First-principles data

## an isolated pair of neutral B and Cu atoms, lowest electronic state found, classical scattering by the repulsive part of the potential, B striking Cu at rest, by laboratory energy
scalar-relativistic r²SCAN results
remark: not checked against measurements
nuclear stopping cross-section Sn(E) at E = 117 eV: 51.8 eV Å²
nuclear stopping cross-section Sn(E) at E = 351 eV: 88.5 eV Å²
nuclear stopping cross-section Sn(E) at E = 1170 eV: 133 eV Å²
nuclear stopping cross-section Sn(E) at E = 3510 eV: 160 eV Å²

## Ge, O_{i}-S_{Ge} pair, at the measured lattice, charge +2, atom: S with 4 Ge at 2.40 to 2.57 Å and 1 O at 2.81 Å, part of the defect
HSE06 ΔSCF on r²SCAN geometries results
remark: such values missed their lab check, which had only other elements; one k-point can split like atoms by about 0.3 eV
S 2p core-level shift with respect to S_Ge in the 0 charge state: 1.10 eV

## the gas-phase reaction Ir(hfac)(CO)2 → Ir(hfac)(CO) + CO, hfac: hexafluoroacetylacetonate
a collision-limit estimate on CCSD(T)//PBE0-D3(BJ) with Lindemann falloff results
remark: not checked against measurements
common logarithm of an upper bound to k in s⁻¹ at 300 °C, N2 bath gas at 100 Pa: -7.5

## fluorinated rutile SnO2(110), with 4.7 terminal F and 4.7 bridging F per nm², after adsorbing 3.1 HF per nm², reaction HF(g) → HF(surface, split or whole), 1.29 nm² cell
r²SCAN+rVV10 results
remark: not checked against measurements; a rebuilt layer, which a real surface needn't reach; sensitive to the slab's thickness
cumulative average reaction energy up to this coverage, starting from zero: -0.57 eV
incremental reaction energy, averaged from 1.6 per nm² up to this coverage: -0.65 eV

## a-Si3N4 with 4.3 NH2/nm² and 4.3 NH/nm², MoCl5 adsorbed on a full inhibitor layer of HCOOH (bound by HCOOH + NH2* → CHO2* + NH3; 4.3 per nm²), less one molecule per cell,, 1.16 nm² supercell
rev-vdW-DF2//r²SCAN+rVV10 results
remark: not checked against measurements; one patch of a glass that a learned potential made; the slab has a lower form
ΔE_ads for the molecularly adsorbed state (negative = stable): -1.12 eV

## dissociative (e,2e) reaction of gas-phase WF4 leading to neutral WF3 and the F⁺ ion
ωB97M-V//ωB97X-D3(BJ) results
remark: not checked against measurements; a ground state's spin is unsure
thermochemical threshold at 0 K: 22.94 eV

## dissociative (e,2e) reaction of gas-phase SiHBr2I leading to neutral SiHBr2 and the I⁺ ion
r²SCAN-D4//ωB97X-D3(BJ) results
remark: not checked against measurements
thermochemical threshold at 0 K: 13.33 eV

## dissociation of adsorbed cyclo[C(CH2CH3)CH2CH2CH2CH2] into cyclo[C(CH2CH3)CH2CH2CH2CH]* and H* on Al/Co-terminated CoAl(110)
harmonic transition-state theory on optB88-vdW//rev-vdW-DF2 results
remark: the same calculation in rev-vdW-DF2 missed its lab check on barriers; no saddle, as the path falls straight to the products
log10(k1/s⁻¹), forward step, T = 200 °C: 12.4
log10(k1/s⁻¹), forward step, T = 300 °C: 12.5
log10(k1/s⁻¹), forward step, T = 400 °C: 12.5
log10(k_rev/s⁻¹) at 300 °C, per site at unit coverages: 4.2

## V_O near the a-Al2O3/a-InGa3Zn2O8 interface, 0.7 Å from interface 1 in a-Al2O3, coordinated by 3 Al
r²SCAN results
remark: one site in one model; one charge is only metastable; a lower structure may be missing; the same calculation in HSE06 missed its lab check
(+2/+1) charge transition level above the VBM of amorphous InGa3Zn2O8: 3.58 eV
(+2/0) charge transition level above the VBM of amorphous InGa3Zn2O8: 3.06 eV

## the gas-phase dissociation Et2S2 → CH3CH2SSCH2CH2 + H, parent molecule: diethyl disulfide
PBE0-D3(BJ)//ωB97X-D3(BJ) results
remark: not checked against measurements
0 K bond dissociation energy: 4.10 eV

## pristine Ru(0001), reaction [C4H10O3P]H* + Ru(EtCp)2 → [C4H10O3P]Ru(EtCp)* + EtCpH (Ru(EtCp)2 = bis(ethylcyclopentadienyl)ruthenium) at a full inhibitor layer of butylphosphonic acid (bound by BuPO3H2 → PC4H10O3* + ½ H2; 5.7 per nm²), 1.57 nm² periodic slab, gas held at 10 Pa
transition-state theory on optB88-vdW//r²SCAN+rVV10 results
remark: not checked against measurements; from a constrained structure, not a true saddle; the final products' energy is unknown; the reference layer relaxed to a lower form; with estimated vibrations
log10 of net reaction events per site per second at 150 °C, disregarding competing reactions: -78.2
log10 of net reaction events per site per second at 250 °C, disregarding competing reactions: -63.6
log10 of net reaction events per site per second at 350 °C, disregarding competing reactions: -53.6

## neutral C atom interacting with a neutral Au atom in vacuum, lowest-energy electronic solution found, head-on encounter, energy as ECM
scalar-relativistic r²SCAN results
remark: not checked against measurements
minimum approach distance at an energy of 1000 eV: 0.4525 Å
minimum approach distance at an energy of 3000 eV: 0.3008 Å

## freestanding monolayer h-BN with Nb substituted at the B site
dielectric-dependent range-separated hybrid r²SCAN results
remark: the conduction band edge is a weakly bound state; such values missed their lab check
(2+/+) thermodynamic transition level below the conduction band edge: 8.00 eV
(+/0) thermodynamic transition level below the conduction band edge: 4.72 eV
(0/-) thermodynamic transition level below the conduction band edge: 1.84 eV

## low-density amorphous structure of InGaZnO4 at 5.53 grams per cubic centimetre, O atom (bonded to 3 In and 1 Ga; 3.15 Å from the defect) at interstitial H (charge -1; as a hydroxyl; nearest metals Ga at 2.4 Å, In at 2.8 Å, In at 2.8 Å, Ga at 2.9 Å and Zn at 2.9 Å)
r²SCAN results
remark: such values missed their lab check; a learned potential made the glass; it may ionize in a larger cell; metals trap two of the electrons, and in HSE06 such forms are almost never as stable as charge +1; includes a lasting rearrangement of the glass
¹⁷O quadrupolar coupling constant C_Q: 2.62 MHz
electric-field-gradient (EFG) asymmetry η: 0.28

## wurtzite GaN [P63mc], W on Ga's site, charge +3, no free-carrier scattering, 1e20 defects/cm³
PBEsol (partly with r²SCAN force constants) + T-matrix and Boltzmann transport results
remark: the same calculation in r2SCAN missed its lab check on dopants that give free carriers; the defect's scattering is probably a little low; from a small supercell, whose images affect the defect strongly
average inverse relaxation time for phonon-defect scattering at 1 THz (force-constant change ΔK only): 0.069 ns⁻¹
average inverse relaxation time for phonon-defect scattering at 1.5 THz (force-constant change ΔK only): 0.37 ns⁻¹
average inverse relaxation time for phonon-defect scattering at 2 THz (force-constant change ΔK only): 1.3 ns⁻¹
average inverse relaxation time for phonon-defect scattering at 3 THz (force-constant change ΔK only): 7.7 ns⁻¹
average inverse relaxation time for phonon-defect scattering at 4 THz (force-constant change ΔK only): 45 ns⁻¹
average inverse relaxation time for phonon-defect scattering at 6 THz (force-constant change ΔK only): 82 ns⁻¹

## wurtzite-phase Al0.67Sc0.33N (0001) layer between two grounded Ta-terminated TaN (111) contacts, 8 cation layers thick, ordered alloy with minority cations in zigzag chains, rock-salt TaN strained to match the film, abrupt interfaces, single domain
PBEsol on r²SCAN+rVV10 geometries results
remark: the same calculation in r2SCAN+rVV10 missed its lab check; the electrode is strained by up to 5.4%; a band edge is near the Fermi level in r2SCAN+rVV10, so carriers may spill into the film; includes any change in the interface's bonding
switching-induced shift of the electron injection barrier (P away from minus toward the electrode): 0.66 eV

## gaseous Bi(SH)2, name: bis(sulfanyl)bismuth
B2GP-PLYP-D3(BJ)//ωB97X-D3(BJ) results
remark: not checked against measurements
VIE: 7.56 eV
adiabatic IE: 7.23 eV
vertical electron affinity: 1.60 eV
adiabatic electron affinity: 1.96 eV
anion VDE: 2.07 eV

## H/Si(110) surface, H-covered everywhere but the reaction site, reaction SiH3CH3(g) → SiH2CH3* + H* (dissociative adsorption; SiH2CH3 goes to the Ge atom and H to the Si atom) at two bonded surface atoms (bare Si and bare Ge), 1.25 nm² surface cell
transition-state theory on HSE06-D3(BJ)//r²SCAN+rVV10 results
remark: r2SCAN+rVV10 missed its lab check on barriers
log10(k/s⁻¹) from the adsorbed state at 800 °C: 10.2
log10(k/s⁻¹) from the adsorbed state at 1000 °C: 10.5

## amorphous InGaO_x (In/Ga = 2/1), O atom (bonded to 4 In; 3.69 Å from the defect) at interstitial H (charge -1; as H on metal; nearest metals In at 1.9 Å, In at 2.0 Å, In at 2.4 Å, Ga at 2.7 Å and Ga at 3.2 Å)
r²SCAN results
remark: not checked against measurements; a learned potential made the glass; usually not the lowest form at this charge; without the cell's charged background, about 0.2 eV higher per unit of positive charge; with the core hole its sign may differ
O 1s BE shift (initial state only) vs. mean O BE of the defect-free film: -0.24 eV
change in the atom's initial-state O 1s binding energy on introducing the defect: -0.02 eV

## bare Mo(110) surface, C atom (bonded to 3 H and S) of intact adsorbed MeSO3H, areal coverage of 0.89 per square nanometer
PBEsol ΔSCF on r²SCAN+rVV10 geometries results
remark: not checked against measurements; at best metastable, as a reacted form is lower; the hole is probably overscreened in this small cell; a charge-transfer final state, so the main line may lie higher
core-level C 1s binding-energy shift (relative to C bonded to 3 H and S in gaseous MeSO3H, after adding the adsorbate-free surface's work function): -0.27 eV

## neutral Zn atom interacting with a neutral Nb atom in vacuum, lowest of the calculated electronic states
scalar-relativistic r²SCAN results
highest occupied one-electron energy level at an internuclear separation of 0.7 Å: -3.31 eV
highest occupied one-electron energy level at an internuclear separation of 0.8 Å: -3.26 eV
highest occupied one-electron energy level at an internuclear separation of 0.9 Å: -3.29 eV
highest occupied one-electron energy level at an internuclear separation of 1 Å: -3.47 eV
highest occupied one-electron energy level at an internuclear separation of 1.1 Å: -3.52 eV
highest occupied one-electron energy level at an internuclear separation of 1.2 Å: -3.55 eV

## dissociation of adsorbed CNH into adsorbed CN and H on the Al/Sc-terminated Al3Sc(111) surface
harmonic transition-state theory on rev-vdW-DF2 results
remark: this method missed its lab check on barriers; the surface itself rearranges
log10(k_rev/s⁻¹) at 300 °C, per site at unit coverages: 1.1

## amorphous phase of In-Ga-Zn-O with 5:1:6 cation stoichiometry, O atom (bonded to 1 In, 1 Ga and 2 Zn; 3.45 Å from the defect) at interstitial H (charge +1; as a hydroxyl; nearest metals Zn at 2.6 Å, Ga at 2.7 Å, Zn at 2.8 Å, Zn at 2.8 Å and In at 2.9 Å)
HSE06 on r²SCAN geometries results
remark: such values missed their lab check; a learned potential made the glass
¹⁷O quadrupolar coupling constant C_Q: -2.01 MHz

## O-covered CoSi2(110) surface with Co/Si termination (atomic O adlayer), surface cell area 1.21 nm²
r²SCAN+rVV10//rev-vdW-DF2 results
remark: not checked against measurements; may be too high, as it was run without spin
integral formation energy per adsorbate at 0.8 nm⁻², referred to gaseous O2: -3.86 eV
integral formation energy per adsorbate at 2.5 nm⁻², referred to gaseous O2: -3.84 eV
integral formation energy per adsorbate at 4.9 nm⁻², referred to gaseous O2: -3.86 eV

## molecule of N2 occupying an interstice in an amorphous oxide of In and Ga in the atomic ratio 1:1, at a site beside a void where it rests at charge 0 as an N2 molecule, with N bonded to In at 2.60 Å, and N bonded to Ga at 2.28 Å, Fermi level at the conduction band minimum, against N2 gas
HISS results
remark: a learned potential made the glass; not checked against measurements; without dispersion; one site in one model
energy of formation for charge state 0: 0.73 eV

## Nb [No. 229], freestanding 0.94-nm-thick (110)-oriented thin film, 4 ML thick
PBEsol on rescaled r²SCAN geometries results
DOS at EF: 1.23 states/(eV atom)

## N2 substituting for Se in freestanding monolayer 2H-MoSe2
HSE results
remark: the same atoms are lower as another defect; not checked against measurements
neutral-state formation energy with gaseous N2 and solid selenium as the reference phases: 3.51 eV

## H interstitial in amorphous In-Zn-O (In:Zn = 2:1), 168-atom model no. 5
r²SCAN + transition-state theory results
remark: a learned potential made the glass; not checked against measurements
isotope ratio of diffusion coefficients DH/DD at T = 100 °C: 1.6
isotope ratio of diffusion coefficients DH/DD at T = 200 °C: 1.6
isotope ratio of diffusion coefficients DH/DD at T = 300 °C: 1.5
isotope ratio of diffusion coefficients DH/DD at T = 400 °C: 1.4

## tetragonal (P42/nmc) HfO2 with Y on 6.25% of the cation sites and compensating vacancies on 1.56% of the O sites, stress-free, one quasi-random Hf30Y2O63 cell
LDA results
remark: the same calculation in r2SCAN+rVV10 missed its lab check; linear only in small fields; functionals disagree widely
εr^S (static, mean): 42.0
smallest principal component of the clamped static dielectric tensor: 21.6
second-largest principal static permittivity at constant strain: 48.6
maximum principal static dielectric constant, strain-clamped: 55.7

## Si3Ge:Al (P-4m2, [Al] = 1.9×10²⁰ cm⁻³, 1.56% of Ge sites), chemically ordered alloy, periodic neutral impurities, r2SCAN lattice of the undoped host, spin-orbit coupling neglected
TASK on r²SCAN geometries results
remark: the same calculation in HSE06 missed its lab check
optical mass m_opt of the pristine host in the rigid-band approximation (RBA) at equivalent hole doping: 0.286 m_0
unscreened plasma energy of the undoped host in the rigid-band approximation at the same hole concentration: 0.952 eV

## HfO2 [No. 29], Na_{i} defect
HSE results
nearest-neighbour distance dNN of Na (neighbour: O), charge +1: 1.98 Å

## neutral H atom interacting with a neutral V atom in vacuum, lowest-energy electronic solution found, head-on encounter, energy as ECM
scalar-relativistic ωB97M-V results
remark: not checked against measurements
minimum approach distance at an energy of 1000 eV: 0.1444 Å
minimum approach distance at an energy of 3000 eV: 0.0697 Å